[r2SCAN meta-GGA] AsAuSe4 (C2/c, no. 15): cell volume per atom = 28.1 A^3/atom